{"compound": "monoclinic AgBi2Se3Cl", "space_group": "No. 11", "system": "Cl monovacancy (VCl)", "method": "r²SCAN+rVV10 with HSE06 band edges", "(+1/0) charge transition level above the VBM [eV]": 1.10, "(+1/0) charge transition level below the CBM [eV]": 0.00}
{"compound": "6H-Ba3ZnRu2O9(0001)", "system": "terminated by a half layer of Zn over 3 O, from the bulk band edges", "method": "r2SCAN", "electron affinity [eV]": 3.20}
{"compound": "monoclinic zirconium oxide", "system": "Cl–Mg complex (ClO–MgZr)", "method": "r2SCAN", "pairing energy for Cl_O^+1 + Mg_Zr^-2 → (Cl_O–Mg_Zr)^-1 (energy released on pairing) [eV]": 1.59, "pairing energy for Cl_O^0 + Mg_Zr^-2 → (Cl_O–Mg_Zr)^-2 (energy released on pairing) [eV]": 1.29}
{"compound": "γ-calcium orthogermanate", "system": "neutral Ca monovacancy (VCa), site 4a at 0 0 0, Ca-rich", "method": "r2SCAN", "formation enthalpy [eV]": 10.38}
{"compound": "GeSb4S7", "space_group": "P21/m", "system": "interstitial Sb", "method": "r²SCAN+rVV10 with HSE06 band edges", "remark": "further charges may be stable", "(+3/−1) charge transition level above the VBM [eV]": 1.12, "(+3/−1) charge transition level below the CBM [eV]": 0.51, "(−1/−2) charge transition level above the VBM [eV]": 1.49, "(−1/−2) charge transition level below the CBM [eV]": 0.14}
{"compound": "tetragonal ordered Mg0.4Cd0.6Se(001)", "space_group": "No. 119", "system": "terminated by a half layer of Cd over Se, Mg, Se, Cd, Se and Cd, from the bulk band edges", "method": "r²SCAN+rVV10", "electron affinity [eV]": 4.20}
{"compound": "cinnabar-type mercuric selenide", "system": "Br dopant on a Se site (BrSe), in the growth that favours it most", "method": "r²SCAN+rVV10 with HSE06 band edges", "remark": "further charges may be stable", "defect formation energy at the valence band maximum (q = +1) [eV]": -0.43, "defect formation energy at the valence band maximum (q = 0) [eV]": 0.98}
{"compound": "Al2SiO", "space_group": "I-42d", "system": "(101) surface, ending in half a plane of Al over O", "method": "r2SCAN", "mean of the two principal surface stresses (tension positive) [N/m]": 1.9}
{"compound": "monoclinic silver platinum oxide AgPtO2", "space_group": "No. 10", "system": "Pt monovacancy (VPt), site 1d at 0.5 0 0, in equilibrium with the phases into which the crystal would decompose", "method": "r²SCAN with HSE06 band edges", "remark": "further charges may be stable", "defect formation energy at the valence band maximum (q = -2) [eV]": 3.25}
{"compound": "Ba0.75Sr0.25Cu2O2", "space_group": "No. 141", "system": "chemically disordered alloy", "method": "HSE06", "calculated band-gap energy (incl. SOC) [eV]": 2.68, "calculated band gap bowing parameter [eV]": 0.14}
{"compound": "ferroelectric LN", "space_group": "No. 161", "system": "Ru dopant on a Nb site (RuNb)", "method": "HSE06", "remark": "further charges may be stable", "(+3/+2) charge transition level above the VBM [eV]": 0.77, "(+3/+2) charge transition level below the CBM [eV]": 4.35, "(+2/+1) charge transition level above the VBM [eV]": 1.10, "(+2/+1) charge transition level below the CBM [eV]": 4.02, "(+1/0) charge transition level above the VBM [eV]": 1.42, "(+1/0) charge transition level below the CBM [eV]": 3.70}
{"compound": "cubic platinum tin telluride PtSnTe(210)", "space_group": "No. 198", "system": "terminated by Sn over Pt, from the bulk band edges", "method": "HSE06", "electron affinity [eV]": 4.48}